According to r²SCAN+rVV10, the (0001) surface of BaPb2(CO3)2F2 (R-3m) (ending in Pb over CO3) has a cleavage energy of 31.8 meV/Å², a bulk CBM minus lowest unoccupied surface-state energy of 0.16 eV and a mean tensile surface stress (τ11 + τ22)/2 of 0.7 N/m.